{"compound": "Al(CH3)Cl2(ads) on IrAl(110) with Al/Ir termination", "method": "detailed balance with unit sticking on rev-vdW-DF2", "remark": "this method missed its lab check on binding energies", "log10 k_des(200 °C) in s⁻¹": -2.6, "log10 k_des(300 °C) in s⁻¹": 0.8, "log10 k_des(400 °C) in s⁻¹": 3.2}